First-principles data

Ca₂Cu₄SiGe(101̄0) surface (No. 164) (7.1 Å film) was studied in HSE06 hybrid DFT (remark: doubtful), where its work function equals 3.21 eV.

FeGa₄ (No. 229) was studied in MS-B86bl, where its density of states within about 0.4 eV of the Fermi energy equals 0.394 states/eV per atom, its spin polarisation of the electronic states near the Fermi level equals 39.14 % and its largest local magnetic moment (spin contribution) equals 1.582 μ_B.